[revPBE+D3(BJ)] monoclinic NaLiMgGeO₄ (C2/m), superlattice with a 2 + 2 repeat (remark: doubtful: it includes the strain energy of another functional's geometry): formation energy = -2.12 eV per atom